Calculations on the gas-phase ion-pair formation e⁻ + Cu(hfac) → Cu⁺ + hfac⁻ + e⁻ (hfac: hexafluoroacetylacetonato) with PBE0-D3(BJ)//ωB97X-D3(BJ) (remark: not checked against measurements) yield a 0 K thermochemical threshold energy of 7.61 eV.
Calculations on the gas-phase dissociative ionization e⁻ + GeMe3(Me-amd) → GeMe3⁺ + Me-amd + 2 e⁻ (Me-amd: N,N'-dimethylacetamidinato) with ωB97M-V//ωB97X-D3(BJ) (remark: not checked against measurements) yield a 0 K thermochemical threshold energy of 9.63 eV.
With PBE0-D3(BJ)//ωB97X-D3(BJ), we obtain for the gas-phase dissociative ionization e⁻ + AlMe2(OH) → AlMe2⁺ + OH + 2 e⁻ (remark: not checked against measurements) a 0 K thermochemical threshold energy of 11.57 eV.
With B2GP-PLYP-D3(BJ)//ωB97X-D3(BJ), we obtain for the gas-phase dissociative electron attachment e⁻ + InH2(SMe) → InH2⁻ + SMe (remark: not checked against measurements) a 0 K thermochemical threshold energy of 1.80 eV.
With ωB97M-V//ωB97X-D3(BJ), we obtain for dissociative ionization of gaseous MoF2Cl into MoF2 + Cl⁺ + 2 e⁻ by electron impact (remark: not checked against measurements) a 0 K thermochemical threshold energy of 17.15 eV.
Calculations on the gas-phase dissociative electron attachment e⁻ + Si(SiMe3)F2 → Si(SiMe3)F⁻ + F with B2GP-PLYP-D3(BJ)//ωB97X-D3(BJ) (remark: not checked against measurements) yield a 0 K thermochemical threshold energy of 4.52 eV.
Calculations on the gas-phase dissociative electron attachment e⁻ + CuCl(C2H4) → Cu(C2H4) + Cl⁻ with ωB97M-V//ωB97X-D3(BJ) (remark: not checked against measurements) yield a 0 K thermochemical threshold energy of 1.56 eV.
Calculations on the ion-pair process e⁻ + Mo(C2H4)(CO)5 → [Mo(CO)5]⁻ + [C2H4]⁺ + e⁻ (gas phase) with ωB97M-V//ωB97X-D3(BJ) (remark: not checked against measurements) yield a 0 K thermochemical threshold energy of 9.65 eV.
Calculations on the reaction GeO(OH)(g) + e⁻ → GeO(g) + OH⁺(g) + 2e⁻ with PBE0-D3(BJ)//ωB97X-D3(BJ) (remark: not checked against measurements) yield a 0 K thermochemical threshold energy of 14.70 eV.
Calculations on the gas-phase ion-pair formation e⁻ + GeCl3(OPh) → GeCl2(OPh)⁺ + Cl⁻ + e⁻ with r2SCAN-D4//ωB97X-D3(BJ) (remark: not checked against measurements) yield a 0 K thermochemical threshold energy of 8.21 eV.
With r2SCAN-D4//ωB97X-D3(BJ), we obtain for the gas-phase dissociative electron attachment e⁻ + Ir(Me-amd)(C2H4)2 → Ir(C2H4)2⁻ + Me-amd (Me-amd: N,N'-dimethylacetamidinato) (remark: not checked against measurements) a 0 K thermochemical threshold energy of 2.56 eV.
With B2GP-PLYP-D3(BJ)//ωB97X-D3(BJ), we obtain for the gas-phase dissociative ionization e⁻ + ZnEt(SH) → Zn(SH)⁺ + C2H5 + 2 e⁻ (remark: not checked against measurements) a 0 K thermochemical threshold energy of 10.95 eV.